Simulation summary

[r2SCAN+D3(BJ)-ATM] Sr3CaS4 (space group P4/mmm), (110) surface, 14.7 Å film: ionization energy = 4.78 eV
[PET-MAD-S 1.6 (machine-learned potential)] GeSiZr3 (space group C2/m), silicon-site indium, 1 in 6: substitution energy = 1.74 eV
[HISS] CaPt2Y, slab cut parallel to the (110) plane, about 10 Å thick (on the ordered crystal's own axes), with Ba for the outermost Ca: computed band gap = 0.00 eV
[optPBE-vdW] ordered In0.6Ga0.4As0.2Sb0.8 (space group C2), gallium-site germanium (site 2 of 2), 1 in 6 (remark: doubtful): substitution energy = 0.78 eV
[r2SCAN+SOC] ordered Zr0.75Ti0.25Te2 (space group R-3m), two-dimensional crystal, 1 layer (remark: doubtful): density of states within about 0.2 eV of the Fermi level = 0.242 states/eV per atom
[r2SCAN meta-GGA] NbV6Mo2 (space group C2/m), (100) surface, 9.1 Å film: surface energy = 2.92 J/m²
[DFT (PBEsol)] ordered Sn1.5Si5.5C (space group P3m1), tin-site magnesium (site 1 of 3), 1 in 9: density of states within about 0.4 eV of the Fermi level = 0.143 states/eV per atom
[MGGAC] Ca8Rh (space group Fm-3m): computed band gap = 0.00 eV
[HSE06 hybrid DFT] moncheite (PtTe2), tellurium-site chlorine, 1 in 18: density of states within about 0.4 eV of the Fermi level = 0.298 states/eV per atom
[HSE06 hybrid DFT] Co3MoW2(110) surface (space group Pmm2), 8.5 Å film: work function = 4.95 eV
[SCAN+rVV10] PbCdSe2 (space group R3m), P substituting for Se (3-fold site), 1 in 14: net spin moment of the cell = 1 μB, largest spin moment on one atom = 0.287 μB
[r2SCAN meta-GGA] BFe6Ga2 (space group P31m), gallium-site tin, 1 in 6: density of states within about 0.4 eV of the Fermi level = 0.490 states/eV per atom, spin polarisation near the Fermi level = -60.81 %, net spin moment of the cell = 44.68 μB, largest spin moment on one atom = 2.760 μB
[HISS] Ca2HgBr6 (space group C2/m): computed widest gap near the Fermi level = 3.525 eV, computed gap between filled and empty levels = 3.525 eV
[r2SCAN meta-GGA] BaCaZn (space group P4/mmm): volume = 36.7 Å³ per atom
[r2SCAN meta-GGA] BaSi (space group Pnma), neutral silicon vacancy, 32-atom cell, Si-rich: formation energy = 1.67 eV
[HSE06 hybrid DFT] Fe4Ni7Pd(001) surface (space group P-1), 18.4 Å film (remark: doubtful: it includes the strain energy of another functional's geometry): surface energy = 1.95 J/m²
[PET-MAD-S 1.6 (machine-learned potential)] ordered Hf1.25Zr0.25Ti0.5N (space group P1), nitrogen-site fluorine (next to 3 Hf, 2 Ti and 1 Zr), 1 in 12: substitution energy = 0.34 eV
[PBEsol+DMFT] NiO4S (space group Cmcm), neutral oxygen interstitial, 48-atom cell (remark: not the ground state): largest lasting moment of a d shell in the paramagnet = 1.886 μB, largest instantaneous moment of a d shell = 1.916 μB
[DFT (PBEsol)] AsIn7P3Sb3 (space group Cm), neutral phosphorus-on-indium antisite (site 6 of 7), 42-atom cell, from the pure elements: formation energy = 2.03 eV
[r2SCAN meta-GGA] Ga2Se6Zn3 (space group R3), neutral zinc vacancy, 44-atom cell: mean outward shift of the defect site's first shell of neighbours = -0.381 Å, largest shift of a host atom = 1.039 Å
[HISS] YNb2B6 (space group P6/mmm), (10-10) surface, 14.1 Å film: computed band gap = 0.00 eV
[DFT (PBEsol)] La2PtSi2 (space group C2/m): shortest distance between two atoms = 2.376 Å
[HSE06 hybrid DFT] ClFeO2Sr(100) surface (space group C2/m), 9.5 Å film (remark: not the ground state): computed band gap = 2.10 eV
[r2SCAN+SOC] BiCaRh(100) surface (space group Pnma), 7.3 Å film (remark: doubtful: it includes the strain energy of another functional's geometry): surface energy = 0.76 J/m²